Task: estimate the PBEsol+D3(BJ) result for Be1 Mg3 S1 Se1 Te2 (Cm, #8) (remark: doubtful: it includes the strain energy of another functional's geometry).
Answer: ΔE_mix vs. Cm BeMg3SeTe3 and Cm BeMg3SeS3 80.77 meV/atom